{"formula": "CoRh4Ir5", "sg": "P4/mmm", "xc": "r²SCAN", "Co–Ir nearest-neighbor distance [Å]": 2.59, "minimum Ir–Ir interatomic distance [Å]": 2.69, "minimum Rh–Rh interatomic distance [Å]": 2.69}
{"formula": "rubidium europium bromide Rb4EuBr6", "sg": "R-3c, #167", "xc": "r²SCAN+rVV10", "ΔH_f [eV/atom]": -2.08}
{"formula": "terbium indium germanide Tb2InGe2", "sg": "P4/mbm, #127", "xc": "r²SCAN", "N(E_F) [per eV per atom]": 0.44}
{"formula": "C14 Laves phase CsNa2", "sg": "P63/mmc, #194", "xc": "r²SCAN", "cell volume per atom [Å³ per atom]": 58.5}
{"formula": "strontium lanthanum iron oxide SrLa3Fe4O12", "sg": "Pm, #6", "xc": "r²SCAN+U", "ΔH_f [eV/atom]": -2.69}
{"formula": "C22H22N4", "sg": "P-1, #2", "xc": "r²SCAN+rVV10", "carbon 2p occupation number per atom": 2.8, "carbon 2p band centre (filled states only, valence band top at zero) [eV]": -4.53, "hydrogen 1s occupation number per atom": 0.7, "hydrogen 1s band centre (filled states only, valence band top at zero) [eV]": -5.16, "nitrogen 2p occupation number per atom": 3.6, "nitrogen 2p band centre (filled states only, valence band top at zero) [eV]": -2.86}
{"formula": "SbAs3Te6", "sg": "P21/m, #11", "xc": "r²SCAN + spin-orbit coupling", "valence-band spin splitting [meV]": 0.00, "valence-band spin-splitting constant [eV Å]": 0.00, "spin-orbit-induced spin splitting in the conduction band [meV]": 0.00, "spin-splitting coefficient α_CB [eV Å]": 0.00}
{"formula": "Pd6Ge2Si", "sg": "P-62m, #189", "xc": "r²SCAN", "resistivity × MFP, worst axis [×10⁻¹⁶ Ω m²]": 19.8}
{"formula": "Ag2CuS2", "sg": "Immm", "xc": "r²SCAN", "C_abs/V of a small sphere in water (400–700 nm) [μm²/μm³]": 16, "C_abs/V of a small sphere in water (700–1350 nm) [μm²/μm³]": 11}
{"formula": "Ac2GeF8", "sg": "C2, #5", "xc": "r²SCAN", "electron effective mass for density of states calculations [m_0]": 2.1, "N_C (300 K) [per cm³]": 7.8e+19, "energy of the next conduction band above the lowest one [eV]": 1.59, "hole effective mass m_p* [m_0]": 5.3, "density of states effective mass of holes [m_0]": 13, "N_v at 300 K [per cm³]": 1.2e+21}
{"formula": "manganese iron tantalum oxide Mn2FeTa6O18", "sg": "C2/m, #12", "xc": "r²SCAN+U", "electron band mass [m_0]": 2.10}
{"formula": "intermetallic GaAlSn", "sg": "F-43m, #216", "xc": "r²SCAN", "Fermi-level DOS including spin-orbit effects [per eV per atom]": 0.13}